Calculated properties

AgMgGaTe3 (Cm)
functional: r2SCAN
magnetic moment: 0.00 Bohr magnetons per atom

Ca4GeN4 (#15), (1 0 0) facet
functional: r2SCAN
surface energy: 0.79 J/m^2

VCa2O3 (#164), (10-12) facet
functional: r2SCAN+U
IP: 1.96 eV

Bi3InS6 (P21/m), temperature: 300
functional: Boltzmann equation in r2SCAN
direction-averaged lattice contribution to the thermal conductivity at 300 K from Boltzmann transport theory at the r2SCAN level: 0.92 W/(m·K)
lattice thermal conductivity along the least conductive direction at 300 K (dispersion-corrected r2SCAN): 0.431 W/(m·K)
ratio of maximum to minimum directional lattice thermal conductivity at 300 K from the Boltzmann transport equation with the r2SCAN functional: 3.59
mean relative phonon linewidth at 300 K (dispersion-corrected r2SCAN): 5.9 %
relative coherence contribution to the lattice thermal conductivity at 300 K (BTE, r2SCAN): 29.93 %

ScCoRu (Cmcm)
functional: r2SCAN
calculated bandgap: 0.00 eV

ordered In0.5Al0.5Sb (#160)
functional: r2SCAN
formation energy per atom: -0.24 eV/atom

MgFeSn2O6 (P1)
functional: r2SCAN+U
atomic volume: 11.5 Å³ per atom

SrAl4O7 (C2/c)
functional: r2SCAN
ε_elec from r2SCAN: 2.65